First-principles data

| formula | symmetry | case | method | remark | distance from the Pd atom to its nearest neighbour, Al (charge +1) [Å] |
|---|---|---|---|---|---|
| GaAlSb2 | P-4m2 | interstitial Pd, an ordered alloy | DD-RSH-CAM | this charge state isn't settled | 2.53 |